{"compound": "monoclinic ordered Cs0.75Rb1.25S", "space_group": "Pm, monoclinic", "method": "r2SCAN", "frequency of the lowest Γ-point optical mode (negative values denote imaginary frequencies) [cm⁻¹]": 27.35, "relative permittivity ε_r (electronic contribution, averaged over directions)": 3.423, "long-wavelength refractive index n_∞ averaged over polarisation directions": 1.850}